Au2PtF8 (P-1)
functional: r2SCAN+rVV10
valence band DOS mass: 14 mₑ
valence band effective density of states N_v at 300 K: 1.2e+21 cm^-3
splitting of the top two valence bands: 0.29 eV

orthorhombic silicon diphosphide (Pnma)
functional: r2SCAN+rVV10
valence band DOS mass: 2.0 mₑ
valence band effective density of states N_v at 300 K: 7.1e+19 cm^-3
splitting of the top two valence bands: 0.00 eV